amorphous InGaZnO_x (In/Ga/Zn molar ratio 3/1/1), In atom (with a share of the trapped electrons; neighbours O at 2.10, 2.16, 2.27 and 2.47 Å; nearest metal Zn at 2.61 Å; 3.24 Å from the defect) at interstitial H (charge -1; as a hydroxyl; nearest metals In at 2.7 Å, In at 2.8 Å, In at 2.9 Å, In at 3.0 Å and Zn at 3.1 Å) by LAK ΔSCF on r²SCAN geometries (remark: not checked against measurements; a learned potential made the glass; metals trap two of the electrons, and in HSE06 such forms are almost never as stable as charge +1; includes a lasting rearrangement of the glass; without the cell's charged background, about 0.2 eV higher per unit of positive charge) -> core-electron binding energy shift ΔCEBE of In 3d from the In mean in the defect-free film -0.46 eV
Cu(100) surface alloy with 25 at.% Ti in the outermost layer by GGA-PBEsol (remark: the added element's arrangement is assumed) -> workfunction 4.1 eV
4-monolayer MoSe2 film stacked AbA, CaC, BcB, CbC from bottom to top, site order: bottom to top, uppercase = anion by rev-vdW-DF2 (remark: not checked against measurements) -> theoretical energy gap 0.9 eV
the gas-phase ligand exchange BCl3 + Si2H6 → BHCl2 + SiH3SiH2Cl by transition-state theory with Eckart tunneling on r²SCAN-D4//ωB97X-D3(BJ) (remark: not checked against measurements) -> log₁₀ of the rate coefficient in cm³ molecule⁻¹ s⁻¹ at 100 °C in the high-pressure limit -27.2, log₁₀ of the rate coefficient in cm³ molecule⁻¹ s⁻¹ at 200 °C in the high-pressure limit -24.4, log₁₀ of the rate coefficient in cm³ molecule⁻¹ s⁻¹ at 300 °C in the high-pressure limit -22.5, log₁₀ of the rate coefficient in cm³ molecule⁻¹ s⁻¹ at 400 °C in the high-pressure limit -21.2
dissociation of adsorbed CH3NCH2 into CH2NCH2* and H* on Si-terminated t-WSi2(112) (tetragonal) by harmonic transition-state theory on RPBE//rev-vdW-DF2 (remark: the surface itself rearranges) -> log10 of the forward rate constant in s⁻¹ at 200 °C 6.9, log10 of the forward rate constant in s⁻¹ at 300 °C 7.9, log10 of the forward rate constant in s⁻¹ at 400 °C 8.6
clean (0001) facet of Ru, reaction AlMe3 → C3H8Al* + H* (by C-H scission; AlMe3 = trimethylaluminium) at a full inhibitor layer of acetic acid (bound by AcOH → C2H3O2* + ½ H2; 7.6 per nm²), less one molecule per cell,, lateral cell area 1.57 nm², under 10 Pa of gas by transition-state theory on r²SCAN+rVV10 (remark: not checked against measurements; an unconfirmed saddle; the inhibitors move aside, over an unknown barrier; with estimated vibrations) -> Arrhenius E_a of the reaction from the adsorbed state at 250 °C 0.23 eV, log10 of the first-order pre-exponential factor for reaction of the adsorbed species in s⁻¹ at 250 °C 13.1, log10 of the surface reaction rate constant relative to the adsorbed state, k in s⁻¹, T = 250 °C 10.9, decadic logarithm of the reverse reaction rate constant, k in s⁻¹, at 250 °C 5.9, lg of the reactive collision probability at the surface at 250 °C -0.8
hydrated C7H3NO4²⁻ ion in solution, singlet; ligand, in any protonation state: dipicolinate by ωB97M-V/SMD//B3LYP-D4 with no outer waters -> partial charge on the most negative donor atom from intrinsic atomic orbital analysis -0.77 e
neon–yttrium neutral-atom pair in isolation, zero of energy at infinitely separated atoms, lowest electronic state obtained by scalar-relativistic Hartree-Fock (remark: not checked against measurements) -> E_int at R = 0.5 Å 822.4 eV, E_int at R = 0.6 Å 475.6 eV, E_int at R = 0.7 Å 274.8 eV, E_int at R = 0.8 Å 165.0 eV, E_int at R = 0.9 Å 104.2 eV, E_int at R = 1 Å 68.98 eV